At the PBEsol level, cubic SrBr₂ (strontium bromide) in Fm-3m, #225 (same cell size and shape as BaBr₂) (remark: without LO-TO splitting) shows a highest-frequency Γ mode without LO–TO splitting of 92 cm^-1.
According to PBEsol, orthorhombic InAl₄Sb₅ in Imm2, #44 ((001) biaxial strain, ε = +1.5%) (remark: without LO-TO splitting) has a highest-frequency Γ mode without LO–TO splitting of 308 cm^-1.